compound	space group	system	functional	remark	result
Sn2GePb	P3m1	-	DFT-LDA	-	electronic density of states near the Fermi level (within about 0.2 eV) 0.209 states/eV per atom; mean Fermi velocity ⟨v$_{F}$⟩ 4.053 10⁵ m/s
AgAl$_{3}$	-	slab model of the (11$\bar{2}$0) surface, roughly 10 Å in thickness, outermost Ag sites occupied by Hg	RPBE	-	electronic density of states near the Fermi level (within about 0.2 eV) 0.444 states/eV per atom
GaAl2	C2/m	(001) surface, 14.1 Å film	DFT (PBE)	-	electronic density of states near the Fermi level (within about 0.2 eV) 0.445 states/eV per atom
rock-salt ScN	Fm-3m	-	PW91	-	electronic density of states near the Fermi level (within about 0.2 eV) 0.025 states/eV per atom
Co$_{3}$Ir	P6$_{3}$/mmc	-	DFT (PBEsol)	-	electronic density of states near the Fermi level (within about 0.2 eV) 1.263 states/eV per atom; spin polarisation in the vicinity of the Fermi level -1.47 %; largest local spin magnetic moment μ$_{spin}$ 1.524 Bohr magnetons
W	-	slab model of the (001) surface, roughly 14 Å in thickness, outermost W sites occupied by Nb	DFT (PBE)	-	electronic density of states near the Fermi level (within about 0.2 eV) 0.906 states/eV per atom
Li2CaSi	P4/mmm	(110) surface, 10.0 Å film	DFT (PBEsol)	doubtful	electronic density of states near the Fermi level (within about 0.2 eV) 0.862 states/eV per atom
delta-Pd$_{2}$Al$_{3}$	-	-	r2SCAN meta-GGA	-	electronic density of states near the Fermi level (within about 0.2 eV) 0.219 states/eV per atom
AlCu	P2$_{1}$/m	(010) surface plane, slab thickness = 4.1 Å	DFT (PBEsol)	doubtful	electronic density of states near the Fermi level (within about 0.2 eV) 0.406 states/eV per atom
C16 Zr$_{2}$Ni	-	(101) surface plane, slab thickness = 4.0 Å	DFT (PBEsol)	-	electronic density of states near the Fermi level (within about 0.2 eV) 1.204 states/eV per atom
Ca$_{6}$AuMg	C2/m	(100) surface plane, slab thickness = 5.9 Å	DFT (PBEsol)	-	electronic density of states near the Fermi level (within about 0.2 eV) 0.934 states/eV per atom
HfZrNbN$_{3}$	Imm2	-	DFT (PBE)	-	electronic density of states near the Fermi level (within about 0.2 eV) 0.324 states/eV per atom
Cu$_{3}$Al$_{2}$	-	slab model of the (001) surface, ≈8-Å-thick layer, film plane {210} in the underlying cubic frame	r2SCAN meta-GGA	-	electronic density of states near the Fermi level (within about 0.2 eV) 0.319 states/eV per atom
AuCuIn	Cmcm	(001) surface plane, slab thickness = 6.8 Å	DFT (PBE)	-	electronic density of states near the Fermi level (within about 0.2 eV) 0.461 states/eV per atom
TaW	Cmm2	(010) surface plane, slab thickness = 9.2 Å	DFT-LDA	doubtful	electronic density of states near the Fermi level (within about 0.2 eV) 0.750 states/eV per atom
Sr$_{2}$AgO$_{4}$	I4/mmm	(001) surface plane, slab thickness = 6.2 Å	AM05	doubtful	electronic density of states near the Fermi level (within about 0.2 eV) 0.229 states/eV per atom
Mn2Co	Fmmm	(001) surface, 12.0 Å film	DFT (PBEsol)	-	electronic density of states near the Fermi level (within about 0.2 eV) 1.873 states/eV per atom; spin polarisation in the vicinity of the Fermi level 20.21 %; largest local spin magnetic moment μ$_{spin}$ 1.950 Bohr magnetons
Si-II	-	(001) surface plane, slab thickness = 4.6 Å	DFT (PBEsol)	doubtful	electronic density of states near the Fermi level (within about 0.2 eV) 0.364 states/eV per atom
RuCuAl$_{4}$	I422	(100) surface plane, slab thickness = 12.0 Å	DFT-LDA	-	electronic density of states near the Fermi level (within about 0.2 eV) 0.512 states/eV per atom
Nb$_{2}$RhGa	Pmmm	(110) surface plane, slab thickness = 4.6 Å	WC	-	electronic density of states near the Fermi level (within about 0.2 eV) 1.141 states/eV per atom
HfVO$_{4}$	Cmmm	-	revPBE	-	electronic density of states near the Fermi level (within about 0.2 eV) 0.488 states/eV per atom; spin polarisation in the vicinity of the Fermi level 100 %; largest local spin magnetic moment μ$_{spin}$ 1.030 Bohr magnetons
3R-NbS$_{2}$	-	2D form, 4-layer stack	rev-vdW-DF2	-	electronic density of states near the Fermi level (within about 0.2 eV) 0.926 states/eV per atom
CrMoN$_{2}$	P6$_{3}$/mmc	(10$\bar{1}$0) surface plane, slab thickness = 4.8 Å	DFT (PBE)	doubtful	electronic density of states near the Fermi level (within about 0.2 eV) 0.624 states/eV per atom
CoAl$_{6}$	C2/m	(001) surface plane, slab thickness = 12.7 Å	optB88-vdW	-	electronic density of states near the Fermi level (within about 0.2 eV) 0.446 states/eV per atom
Pd$_{2}$SiGe	Pmc2$_{1}$	(010) surface plane, slab thickness = 18.5 Å	DFT (PBEsol)	-	electronic density of states near the Fermi level (within about 0.2 eV) 0.387 states/eV per atom
HfTiSi$_{2}$	P2$_{1}$/m	-	DFT (PBEsol)	-	electronic density of states near the Fermi level (within about 0.2 eV) 0.274 states/eV per atom
B1 LaP	-	(001) surface plane, slab thickness = 12.1 Å	DFT (PBEsol)	doubtful	electronic density of states near the Fermi level (within about 0.2 eV) 0.051 states/eV per atom
HfZr$_{2}$Ti$_{2}$N$_{5}$	I4/mmm	-	DFT (PBE)	-	electronic density of states near the Fermi level (within about 0.2 eV) 0.413 states/eV per atom
TaP	P$\bar{6}$m2	(11$\bar{2}$0) surface plane, slab thickness = 11.6 Å	LDA (VWN)	-	electronic density of states near the Fermi level (within about 0.2 eV) 0.479 states/eV per atom
GeC$_{3}$	Imm2	(100) surface plane, slab thickness = 5.7 Å	DFT (PBE)	-	electronic density of states near the Fermi level (within about 0.2 eV) 0.184 states/eV per atom
Th$_{2}$Ga	I4/mcm	-	r²SCAN+D4	-	electronic density of states near the Fermi level (within about 0.2 eV) 0.874 states/eV per atom
bcc In	-	(001) surface plane, slab thickness = 7.4 Å	r2SCAN meta-GGA	doubtful	electronic density of states near the Fermi level (within about 0.2 eV) 0.345 states/eV per atom